Within r2SCAN+rVV10, Ni2Sc7Te2 (space group #44) is found to have a formation energy from the elements of -0.7 eV per atom.
Within r2SCAN, without spin-orbit coupling, over all directions, SnSi3O8 (space group P3221) is found to have an electron effective mass of 0.72 m_0.
Within HSE06, V4Li3O12 (space group #1) is found to have a theoretical band-gap energy of 2.1 eV.
GaZr3N4 (space group Pm-3m) was studied in r²SCAN, where its formation energy from the elements equals -1.4 eV per atom.
Within r2SCAN+U, the (011) SrSCl surface (space group #71) is found to have an ionization potential of 5.5 eV.
Within MPB, on r2SCAN with the gap of HSE06, CuPt-ordered GaInP2 (space group #160) is found to have a minimum waveguide pitch (two guides, λ = 1550 nm) of 1186 nm.
InNiSb (space group #216) (wavelength: 633, thickness: 10) was studied in r2SCAN, for the best-conducting or the mean polarisation (remark: above a zero of ε1 at 0.82 eV that is too damped to count), where its ħω_p of the lowest plasmon (most conductive polarisation or polarisation average) equals 14.68 eV.
CaAl2O4 (monocalcium aluminate) (space group #4) was studied in r2SCANh (remark: without LO-TO splitting), where its highest optical phonon frequency at Γ equals 906 cm⁻¹.
Within r2SCAN+rVV10, wurtzite-stannite HgCu2SiS4 is found to have a r2SCAN phonon thermal conductivity in the a direction at 300 K from Boltzmann transport theory of 1.76 W m-1 K-1, a κ_lat,b (300 K, BTE, r2SCAN) of 1.32 W m-1 K-1, a lattice thermal conductivity along the c axis at 300 K (BTE, r2SCAN) of 1.56 W m-1 K-1, a phonon mean free path at which the normalized cumulative κ_L reaches 0.5 (BTE with r2SCAN, T = 300 K) of 97.5 nm, a lattice contribution to the thermal conductivity at 300 K (directional average, single isotope per element, r2SCAN + BTE) of 1.56 W m-1 K-1 and a four-phonon (4ph) share of scattering among the phonons responsible for heat transport at 300 K from the Peierls–Boltzmann equation in r2SCAN of 23.0 %.
NiZr4Ge (space group #97) was studied in phonons alone in r2SCAN, at 300 K, where its r2SCAN electron mean free path at 300 K, including any spin-orbit correction equals 1.9 nm and its phonon-limited electrical resistivity at 300 K equals 92.64 μΩ cm.
Within Boltzmann equation in r2SCAN+rVV10, with Cu's mass set to 7, chalcopyrite copper gallium telluride (temperature: 300, mass of: Cu, mass: 7.0) is found to have a directionally averaged κ_L at 300 K from the r2SCAN phonon BTE with one element's mass altered of 27.81 W m-1 K-1, a r2SCAN Boltzmann-transport lattice thermal conductivity κ_l along the best-conducting direction at 300 K after mass substitution on one element of 28.36 W m-1 K-1, a lowest directional κ_L at 300 K (r2SCAN, phonon BTE, mass of one element altered) of 26.70 W m-1 K-1, a r2SCAN-BTE phonon thermal conductivity anisotropy factor (highest/lowest direction) at 300 K after changing the atomic mass of one element of 1.06, an isotopically pure average lattice thermal conductivity at 300 K (r2SCAN, BTE, one element's mass changed) of 29.29 W m-1 K-1 and a r²SCAN BTE mode-averaged phonon linewidth normalized by frequency at 300 K with mass substitution on one element of 1.30 %.
Within G0W0@r2SCAN, Pt2MgGe (space group #63) is found to have an inelastic lifetime τ of 2 eV electrons in the G0W0 approximation of 11.4 fs, an inelastic mean free path (IMFP) of 2 eV electrons from G₀W₀ of 8.7 nm, an inelastic mean free path (IMFP) of 5 eV electrons from G₀W₀ of 2.7 nm, a G0W0 hole lifetime at 2 eV of 11.1 fs and a hot-hole inelastic mean free path λ_h at 2 eV from one-shot GW of 3.5 nm.